We ran PBE0 on a neutral vacant Cd site (VCd) in cubic spinel CdIn2O4 (supercell of 28 atoms) and found that its theoretical gap between the highest occupied and lowest unoccupied levels is 2.122 eV, its total spin magnetic moment of the cell is 2 Bohr magnetons and its largest atomic spin magnetic moment is 0.448 Bohr magnetons.
When a (1 1 1) slab of 3C-Ag (film 7.2 angstroms in thickness) is calculated with GGA-PBE (remark: doubtful: the differences between the cells may be largely numerical noise or rounding), the electronic density of states near the Fermi level (within about 0.2 eV) is 0.306 states/eV per atom.
When a neutral As interstitial in In6PAs3Sb2 [P3m1] (36-atom cell, from the pure elements) is calculated with GGA-PBE (remark: doubtful), the defect formation energy is 0.3 eV.
We ran PET-OMAD-S (machine-learned potential) on the (001) surface of TaNb2C3 [Immm] (19.0 Å film) and found that its surface formation energy is 3.1 J m⁻².